compound  symmetry  functional  remark  result
TaSnPt2Se8  P2/m  rev-vdW-DF2  -  N(E) within ~0.4 eV of E_F 0.455 states/eV per atom
Fe3Li3TeO8  R-3m  r2SCAN+rVV10  doubtful  N(E) within ~0.4 eV of E_F 0.234 states/eV per atom; spin polarisation of the electronic states near the Fermi level -99.98 %